Computed values

Q: What does r²SCAN give for ZrTi2O6 [Cm] (remark: signs depend on the cell's orientation)?
A: The piezoelectric polarisation per unit strain, e11 is 0.43 C m⁻², the piezoelectric polarisation per unit strain, e12 is 0.48 C m⁻², the piezoelectric polarisation per unit strain, e13 is 0.33 C m⁻², the piezoelectric polarisation per unit strain, e15 is 0.96 C m⁻², the piezoelectric polarisation per unit strain, e24 is 2.93 C m⁻² and the piezoelectric polarisation per unit strain, e26 is 1.29 C m⁻².

Task: estimate the r²SCAN result for AlPO4 [C2] (remark: signs depend on the cell's orientation).
Answer: piezoelectric polarisation per unit strain, e14 0.00 C m⁻², piezoelectric polarisation per unit strain, e16 -0.03 C m⁻², piezoelectric polarisation per unit strain, e21 -0.01 C m⁻², piezoelectric polarisation per unit strain, e22 0.06 C m⁻², piezoelectric polarisation per unit strain, e23 0.02 C m⁻² and piezoelectric polarisation per unit strain, e25 0.02 C m⁻²

Q: What does r²SCAN give for KHC4O4Cl2 [P1] (remark: signs depend on the cell's orientation)?
A: The piezoelectric polarisation per unit strain, e21 is 0.04 C m⁻², the piezoelectric polarisation per unit strain, e22 is 0.03 C m⁻², the piezoelectric polarisation per unit strain, e23 is 0.07 C m⁻², the piezoelectric polarisation per unit strain, e24 is -0.01 C m⁻², the piezoelectric polarisation per unit strain, e25 is -0.02 C m⁻² and the piezoelectric polarisation per unit strain, e26 is 0.03 C m⁻².

Q: What does r2SCAN+U and HSE06 give for TiV7O12 [P1] (remark: signs depend on the cell's orientation)?
A: The piezoelectric polarisation per unit strain, e11 is 0.31 C m⁻², the piezoelectric polarisation per unit strain, e12 is -0.28 C m⁻², the piezoelectric polarisation per unit strain, e13 is 0.25 C m⁻², the piezoelectric polarisation per unit strain, e14 is -0.11 C m⁻², the piezoelectric polarisation per unit strain, e15 is 0.28 C m⁻² and the piezoelectric polarisation per unit strain, e16 is -0.57 C m⁻².

Task: estimate the r²SCAN result for BeCN2 [I-42d] (remark: signs depend on the cell's orientation).
Answer: piezoelectric polarisation per unit strain, e14 -0.18 C m⁻² and piezoelectric polarisation per unit strain, e36 0.12 C m⁻²

Q: What does r²SCAN give for Ga7S10 [R32] (remark: signs depend on the cell's orientation)?
A: The piezoelectric polarisation per unit strain, e11 is -0.06 C m⁻² and the piezoelectric polarisation per unit strain, e14 is 0.06 C m⁻².

Q: What does r2SCAN+rVV10 and r2SCAN give for Cu2InAlTe4 [I-4] (remark: signs depend on the cell's orientation)?
A: The piezoelectric polarisation per unit strain, e14 is 0.01 C m⁻², the piezoelectric polarisation per unit strain, e15 is 0.01 C m⁻², the piezoelectric polarisation per unit strain, e31 is -0.01 C m⁻² and the piezoelectric polarisation per unit strain, e36 is 0.05 C m⁻².

Task: estimate the r²SCAN result for BaAl2SiS6 [P1] (remark: signs depend on the cell's orientation).
Answer: piezoelectric polarisation per unit strain, e21 0.13 C m⁻², piezoelectric polarisation per unit strain, e22 -0.18 C m⁻², piezoelectric polarisation per unit strain, e23 -0.18 C m⁻², piezoelectric polarisation per unit strain, e24 -0.09 C m⁻², piezoelectric polarisation per unit strain, e25 -0.13 C m⁻² and piezoelectric polarisation per unit strain, e26 -0.01 C m⁻²